DFT results

Task: estimate the HISS result for a two-dimensional crystal of PdF₄ (palladium(IV) fluoride) in Cmce (3 layers).
Answer: valence band maximum below the vacuum level 11.77 eV

Q: What does r²SCAN give for the (110) surface plane of InGaSb₂ in Pmc2₁ (15.4 Å film)?
A: The valence band maximum below the vacuum level is 4.66 eV.